DFT results

1. RbCu₂SbBr₆ (space group R-3): r²SCAN+rVV10 density-of-states mass of conduction electrons 0.97 m_0, CB effective density of states at room temperature 2.4e+19 cm⁻³, energy separation between the two lowest conduction bands 0.39 eV, effective mass of holes 18 m_0, hole density-of-states effective mass 19 m_0, hole effective density of states (Nv) at room temperature 2.1e+21 cm⁻³
2. Zn₂FeRh₃O₈ (space group R-3m): r²SCAN+U density-of-states mass of conduction electrons 11 m_0, CB effective density of states at room temperature 8.7e+20 cm⁻³, energy separation to the next conduction band of the same spin 0.00 eV, effective mass of holes 2.6 m_0, hole density-of-states effective mass 2.8 m_0, hole effective density of states (Nv) at room temperature 1.2e+20 cm⁻³
3. Ba₂GeS₃F₂ (space group Pnma): r2SCAN density-of-states mass of conduction electrons 4.6 m_0, CB effective density of states at room temperature 2.5e+20 cm⁻³, energy separation between the two lowest conduction bands 0.00 eV, effective mass of holes 1.6 m_0, hole density-of-states effective mass 2.9 m_0, hole effective density of states (Nv) at room temperature 1.3e+20 cm⁻³
4. vacancy-ordered double perovskite Cs2PtCl6 (space group Fm-3m): r²SCAN+rVV10 density-of-states mass of conduction electrons 1.7 m_0, CB effective density of states at room temperature 5.7e+19 cm⁻³, energy separation between the two lowest conduction bands 0.64 eV, effective mass of holes 5.5 m_0, hole density-of-states effective mass 16 m_0, hole effective density of states (Nv) at room temperature 1.6e+21 cm⁻³
5. LiNiPtO₄ (space group Imma): r²SCAN+U density-of-states mass of conduction electrons 3.1 m_0, CB effective density of states at room temperature 1.4e+20 cm⁻³, energy separation to the next conduction band of the same spin 0.00 eV, effective mass of holes 1.9 m_0, hole density-of-states effective mass 2.0 m_0, hole effective density of states (Nv) at room temperature 7.1e+19 cm⁻³
6. Mg14NiVO16 (space group Pmmm): r²SCAN+U density-of-states mass of conduction electrons 16 m_0, CB effective density of states at room temperature 1.6e+21 cm⁻³, energy separation to the next conduction band of the same spin 0.03 eV, effective mass of holes 46 m_0, hole density-of-states effective mass 20 m_0, hole effective density of states (Nv) at room temperature 2.3e+21 cm⁻³
7. C₁₂H₁₃B₂N (space group P-1): r²SCAN+rVV10 density-of-states mass of conduction electrons 6.9 m_0, CB effective density of states at room temperature 4.5e+20 cm⁻³, energy separation between the two lowest conduction bands 0.02 eV, effective mass of holes 4.3 m_0, hole density-of-states effective mass 5.7 m_0, hole effective density of states (Nv) at room temperature 3.4e+20 cm⁻³
8. Al₂Te₅ (space group I4/m): r²SCAN+rVV10 density-of-states mass of conduction electrons 1.8 m_0, CB effective density of states at room temperature 6e+19 cm⁻³, energy separation between the two lowest conduction bands 0.00 eV, effective mass of holes 0.62 m_0, hole density-of-states effective mass 3.6 m_0, hole effective density of states (Nv) at room temperature 1.7e+20 cm⁻³
9. CaMo₂O₄ (space group Cm): r²SCAN+U density-of-states mass of conduction electrons 5.6 m_0, CB effective density of states at room temperature 3.3e+20 cm⁻³, energy separation to the next conduction band of the same spin 0.41 eV, energy separation to the opposite-spin conduction band minimum 0.33 eV, effective mass of holes 4.5 m_0, hole density-of-states effective mass 3.1 m_0
10. Ba2GdNbO6 (space group I4/m): r2SCAN density-of-states mass of conduction electrons 1.9 m_0, CB effective density of states at room temperature 6.8e+19 cm⁻³, energy separation to the next conduction band of the same spin 0.00 eV, energy separation to the opposite-spin conduction band minimum 0.15 eV, effective mass of holes 1.6 m_0, hole density-of-states effective mass 2.7 m_0
11. Tl4SmDy3S8 (space group R-3m): r²SCAN+rVV10 density-of-states mass of conduction electrons 1.3 m_0, CB effective density of states at room temperature 3.7e+19 cm⁻³, energy separation between the two lowest conduction bands 0.02 eV, effective mass of holes 0.36 m_0, hole density-of-states effective mass 0.39 m_0, hole effective density of states (Nv) at room temperature 6.2e+18 cm⁻³
12. Ac₂MnFeO₆ (space group Cmmm): r²SCAN+U density-of-states mass of conduction electrons 2.1 m_0, CB effective density of states at room temperature 7.5e+19 cm⁻³, energy separation to the next conduction band of the same spin 0.53 eV, effective mass of holes 0.77 m_0, hole density-of-states effective mass 2.4 m_0, hole effective density of states (Nv) at room temperature 9.3e+19 cm⁻³